DFT results

Q: What does HSE06 (relaxed in HSE06) give for an O vacancy in amorphous In2O3 (in cells of 150 atoms) (remark: a learned potential made the glass; not checked against measurements; the RPA puts such levels lower in energy; leaves out sites that trap nothing; some of its traps are shallow in r2SCAN, and may ionise in a larger cell)?
A: The standard deviation of the (+2/0) charge transition level over sites is 0.29 eV and the standard deviation over sites of the transition level ε(+2/0), including any exothermic hop at each charge is 0.17 eV.

Task: estimate the HISS result for H interstitial in 3:1:2 (In:Si:Zn) amorphous In-Si-Zn oxide (remark: a learned potential made the glass; not checked against measurements).
Answer: site-to-site standard deviation of the charge transition level ε(+1/-1) with the -1 state restricted to the hydride 0.32 eV

Q: What does r2SCAN give for F on O's site in amorphous Ga-Zn oxide (Ga:Zn = 1:1) (remark: a learned potential made the glass; not checked against measurements; some of its traps are shallow in r2SCAN, and may ionise in a larger cell)?
A: The standard deviation of the (+1/-1) charge transition level over sites is 0.20 eV.

Task: estimate the HSE06 (relaxed in HSE06) result for O interstitial in amorphous In-Ga-O (In:Ga = 2:1) (remark: a learned potential made the glass; not checked against measurements, and a related check on crystals missed).
Answer: standard deviation of the (-1/-2) charge transition level over sites 0.18 eV

Task: estimate the r2SCAN result for H interstitial in 4:1:1 (In:Sn:Zn) amorphous In-Sn-Zn oxide (remark: a learned potential made the glass; not checked against measurements; the RPA puts such levels lower in energy; some of its traps are shallow in r2SCAN, and may ionise in a larger cell).
Answer: standard deviation of the (+1/-1) charge transition level over sites 0.24 eV and standard deviation over sites of the transition level ε(+1/-1), including any exothermic hop at each charge 0.26 eV

Q: What does HSE06 (relaxed in HSE06) give for an O vacancy holding one H in amorphous In-Ta oxide (In:Ta = 5:1) (remark: a learned potential made the glass; not checked against measurements; the RPA puts such levels lower in energy; single trapped electrons weren't searched, and may be lower in hybrids; at some sites another trap is over 1 eV lower)?
A: The standard deviation of the (+1/-1) charge transition level over sites is 0.16 eV and the standard deviation over sites of the transition level ε(+1/-1), including any exothermic hop at each charge is 0.27 eV.